| Crystal | Symmetry | Case | Method | Remark | Result |
|---|---|---|---|---|---|
| α-aluminum(III) oxide | - | pair made of substitutional carbon on the oxygen site and substitutional lanthanum on the aluminum site, charge +1, spin 1/2, about C1 symmetry, nucleus: O with 1 C at 1.45 Å and 2 Al at 1.86 to 1.98 Å, 1.45 Å from the atom with the most spin | r2SCAN on HSE06 geometries | this charge is never the stable one | ¹⁷O quadrupole coupling constant -8.48 MHz; local spin population from Voronoi analysis 0.064 electrons |
| ferroelectric orthorhombic hafnium(IV) oxide | - | pair made of substitutional lanthanum on the hafnium site and substitutional yttrium on the hafnium site, charge -1, spin 1/2, about C1 symmetry, nucleus: O with 1 Hf at 2.06 Å, 1 O at 2.12 Å, 1 Y at 2.23 Å and 1 La at 2.29 Å, with the most spin | r2SCAN on HSE06 geometries | this charge is never the stable one; the electron may be partly the host's own | ¹⁷O quadrupole coupling constant -8.60 MHz; local spin population from Voronoi analysis 0.514 electrons |
| zinc monoxide | - | substitutional potassium on the zinc site, charge 0, spin 1/2, about Cs symmetry, nucleus: O with 4 Zn at 1.93 to 1.99 Å, 2.85 Å from the atom with the most spin, mean of 2 alike | r2SCAN on HSE06 geometries | - | ¹⁷O quadrupole coupling constant -0.65 MHz; local spin population from Voronoi analysis 0.046 electrons |
| monoclinic zirconium(IV) oxide | P2_1/c | pair made of substitutional nitrogen on the oxygen site and substitutional tantalum on the zirconium site, charge -1, spin 1/2, on the O site with 4 Zr at a mean 2.21 Å, about C1 symmetry, nucleus: O with 2 Zr at 2.07 to 2.14 Å and 1 Ta at 2.10 Å, 2.1 Å from the atom with the most spin | r2SCAN on HSE06 geometries | - | ¹⁷O quadrupole coupling constant -1.29 MHz; local spin population from Voronoi analysis 0.015 electrons |
| argutite (germanium(IV) oxide) | - | pair made of substitutional fluorine on the oxygen site and a missing oxygen atom, charge 0, spin 1/2, about C2v symmetry, nucleus: O with 3 Ge at 1.88 to 1.89 Å, 4.37 Å from the atom with the most spin, mean of 4 alike | r2SCAN on HSE06 geometries | - | ¹⁷O quadrupole coupling constant 7.65 MHz; local spin population from Voronoi analysis 0.005 electrons |
| HfSiO4 | I41/amd | Al on Si's site next to Ti on Hf's site, charge +2, spin 3/2, about C1 symmetry, nucleus: O with 1 Si at 1.66 Å and 1 Hf at 2.11 Å, 3.49 Å from the atom with the most spin | r2SCAN on HSE06 geometries | - | ¹⁷O quadrupole coupling constant -8.55 MHz; local spin population from Voronoi analysis 0.552 electrons |
| β-Ga2O3 | C2/m | Fe on Ga's site next to Hf on Ga's site, charge +1, spin 5/2, on the Ga site with 6 O at a mean 2.00 Å and the Ga site with 6 O at a mean 2.00 Å, about C1 symmetry, nucleus: O with 2 Ga at 1.84 Å and 1 Fe at 1.96 Å, 1.96 Å from the atom with the most spin | r2SCAN on HSE06 geometries | - | ¹⁷O quadrupole coupling constant 5.68 MHz; local spin population from Voronoi analysis 0.130 electrons |
| rutile TiO2 | P42/mnm | Ta on Ti's site, charge 0, spin 1/2, about C2v symmetry, nucleus: O with 3 Ti at 1.86 to 2.03 Å, 2.03 Å from the atom with the most spin, mean of 2 alike, the lower in isotropic coupling's size of 2 such | HSE06 | the defect's images may have set the spin's place; the sign means little, as η is near 1 | ¹⁷O quadrupole coupling constant 1.26 MHz; η 0.96 |
| ordered Hf0.5Zr0.5O2 | Pc | substitutional silver on the hafnium site, polar orthorhombic phase, Hf and Zr in alternate (001) planes, charge -2, spin 1/2, about C1 symmetry, nucleus: O with 2 Zr at 2.12 to 2.19 Å, 1 Hf at 2.19 Å and 1 Ag at 2.21 Å, 2.21 Å from the atom with the most spin | PBEsol on HSE06 geometries | the sign means little, as η is near 1 | ¹⁷O quadrupole coupling constant 1.41 MHz |
| cubic yttrium sesquioxide | - | substitutional hafnium on the yttrium site, charge 0, spin 1/2, on the Y site with 6 O at a mean 2.28 Å, about C1 symmetry, nucleus: O with 4 Y at 2.21 to 2.29 Å, 4.47 Å from the atom with the most spin | PBEsol on HSE06 geometries | the sign means little, as η is near 1 | ¹⁷O quadrupole coupling constant -0.89 MHz |
| α-quartz silicon(IV) oxide | P3_221 | pair made of substitutional aluminum on the silicon site and substitutional tin on the silicon site, charge +1, spin 1, about C1 symmetry, nucleus: O with 1 Si at 1.61 Å and 1 Al at 1.67 Å, 2.83 Å from the atom with the most spin | r2SCAN on HSE06 geometries | HSE06, which gave the structure, may spread the hole too far | ¹⁷O quadrupole coupling constant -2.52 MHz; local spin population from Voronoi analysis 0.144 electrons |
| hexagonal lanthanum sesquioxide | - | pair made of substitutional germanium on the lanthanum site and a hydrogen interstitial, charge +1, spin 1/2, about Cs symmetry, nucleus: O with 1 Ge at 1.93 Å and 3 La at 2.53 to 2.58 Å, 1.93 Å from the atom with the most spin, mean of 2 alike | r2SCAN on HSE06 geometries | this charge is never the stable one | ¹⁷O quadrupole coupling constant -4.53 MHz; local spin population from Voronoi analysis 0.145 electrons |
| antiferrodistortive strontium titanium trioxide | - | substitutional ruthenium on the titanium site, charge +1, spin 3/2, about C1 symmetry, nucleus: O with 1 Ru at 1.91 Å, 1 Ti at 2.07 Å and 2 Sr at 2.66 to 2.74 Å, 1.91 Å from the atom with the most spin | r2SCAN on HSE06 geometries | some of the distortion may be the host's own | ¹⁷O quadrupole coupling constant -4.17 MHz; local spin population from Voronoi analysis 0.178 electrons |
| rutile tin(IV) oxide | - | substitutional chromium on the tin site, charge 0, spin 1, about D2h symmetry, nucleus: O with 3 Sn at 2.05 to 2.06 Å, 3.63 Å from the atom with the most spin, mean of 4 alike | r2SCAN on HSE06 geometries | - | ¹⁷O quadrupole coupling constant 6.47 MHz; local spin population from Voronoi analysis -0.001 electrons |
| bixbyite In2O3 | Ia-3 | Zn on In's site next to interstitial F, charge -1, spin 1/2, on the In site with 6 O at a mean 2.18 Å, about C1 symmetry, nucleus: O with 3 In at 2.11 to 2.17 Å and 1 Zn at 2.28 Å, 2.63 Å from the atom with the most spin | PBEsol on HSE06 geometries | the sign means little, as η is near 1 | ¹⁷O quadrupole coupling constant -0.18 MHz |
| zircon-type ZrSiO4 | - | pair made of substitutional fluorine on the oxygen site and a missing zirconium atom, charge 0, spin 1/2, about C1 symmetry, nucleus: O with 1 Si at 1.63 Å and 2 Zr at 2.13 to 2.29 Å, 2.84 Å from the atom with the most spin | DD-PBE0 on HSE06 geometries | this charge is never the stable one; the sign means little, as η is near 1 | ¹⁷O quadrupole coupling constant 2.94 MHz |